[DFT-PBE] Sn4Ag3AuCuNi3 (space group P2/m) (remark: doubtful: the cell and its end members may not have kept one structure): mixing energy relative to Ni3Au2Ag3Sn4 and Ni3Cu2Ag3Sn4 in the P2/m structure = 11.04 meV/atom
[DFT-PBEsol] SnGeSi (space group P3m1), neutral Si vacancy defect (Vac_Si) (next to 4 Sn), calculated in a cell of 24 atoms: average nearest-neighbor outward relaxation at the defect site = -0.229 Å, largest host-atom relaxation distance = 0.451 Å
[DFT-PBE] Al3GaB2As5P (space group Cm) (remark: doubtful: the gap is so narrow that the bands may be inverted): me* = 0.27 m_e
[DFT-PBEsol] (10-10)-oriented L11 CuNi surface, d_slab = 4.3 Å: mean nearest-neighbor separation = 2.366 Å, geometric slab thickness excluding atomic radii = 3.296 Å, shortest interatomic distance = 2.337 Å
[optB88-vdW] Ta2LiNaO6 (space group R3) (remark: doubtful: it includes the strain energy of another functional's geometry): ΔEf = -3.0 eV atom⁻¹
[PBEsol+U] (110)-oriented rutile TiO2 surface (space group P42/mnm), d_slab = 9.7 Å (remark: doubtful: it includes the strain energy of another functional's geometry): surface energy = 0.9 J/m^2; vs expt.: TiO2 (rutile, P42/mnm): mean surface energy 2.2 J/m² (anhydrous surface)
[DFT-PBEsol] ordered LiCl0.5Br0.5 (space group P3m1): ΔEf = -1.8 eV atom⁻¹
[DFT-PBEsol] ordered Hf0.5Ti0.5O2 (space group P21): lattice constant a = 4.834 Å, cell parameter along the b axis = 4.934 Å, unit-cell edge length c = 5.087 Å, β angle of the conventional unit cell = 90.09 deg
[DFT-PBEsol] Pt10GaAlP2 (space group Pmmm), neutral Al-on-Pt antisite (site 4 of 4), 28-atom cell: density of states N(E) averaged over approximately EF ± 0.4 eV = 0.327 states/eV per atom
[DFT (LDA)] Ga2In2SSe3 (space group P3m1), Pb dopant on an In site (Pb_In) (next to 1 Ga and 3 S), 12.5% Pb-doped (remark: doubtful: the moment doesn't fit the electron count, so bands are partly filled on this k-mesh): net spin magnetisation per cell = 0.605 μ_B, largest atomic spin magnetic moment = 0.102 μ_B
[DFT-PBE] (11-20)-oriented NbZrC2 surface (space group R-3m), d_slab = 4.9 Å: workfunction = 3.7 eV
[DFT-PBEsol] ordered Mg0.5Zn0.5Te (space group P3m1), As dopant on a Te site (As_Te) (site 5 of 6), 16.7% As-doped (remark: doubtful): net spin magnetisation per cell = 0.183 μ_B, largest atomic spin magnetic moment = 0.070 μ_B
[DFT (r2SCAN)] (11-20)-oriented CuPt-type In0.5Ga0.5P surface, d_slab = 8.0 Å: ionisation energy = 5.6 eV
[PBE+D3(BJ)] SnZrTe4 (space group P-3m1), Bi dopant on a Te site (Bi_Te) (next to 3 Zr), 6.25% Bi-doped: density of states N(E) averaged over approximately EF ± 0.4 eV = 0.483 states/eV per atom
[revPBE+D3] SnMgO3, (0001)-oriented film, roughly 10 angstroms thick: calculated lowest direct band-gap energy E_dir = 3.118 eV
[DFT-PBE] ordered W0.25Mo0.75N (space group P-3m1) (remark: doubtful: it includes the strain energy of another functional's geometry): ΔEf = -0.3 eV atom⁻¹
[HSE06@PBE] scheelite-type KO4I, Se dopant on an I site (Se_I), 1 out of 4: calculated largest gap near EF = 2.637 eV, calculated ε(lowest unoccupied) − ε(highest occupied) = 1.001 eV, net spin magnetisation per cell = 1 μ_B, largest atomic spin magnetic moment = 0.145 μ_B
[hybrid DFT (HSE06)] (100)-oriented BVS4 surface (space group I-4), d_slab = 5.1 Å: ionisation energy = 6.4 eV
[revPBE] Sn2CaSrO6 (space group Fm-3m): ΔEf = -2.0 eV atom⁻¹
[DFT (r2SCAN)] wurtzite MgTe (space group P63mc), neutral Li in an interstitial position (Li_i), calculated in a cell of 36 atoms: largest host-atom relaxation distance = 0.255 Å
[DFT-PBEsol] ordered Zr0.4Ti0.6 (space group Cm), neutral Zr vacancy defect (Vac_Zr) (next to 6 Ti and 6 Zr), calculated in a cell of 30 atoms: density of states N(E) averaged over approximately EF ± 0.4 eV = 1.350 states/eV per atom
[DFT-PBE] (110)-oriented B2 TiCo surface, d_slab = 16.9 Å: workfunction = 4.1 eV
[MS2] AlRu2Nb (space group Fm-3m): density of states N(E) averaged over approximately EF ± 0.4 eV = 0.072 states/eV per atom
[DFT-PBEsol] IrCuAl4 (space group I422): lattice constant a = 6.028 Å, unit-cell edge length c = 4.958 Å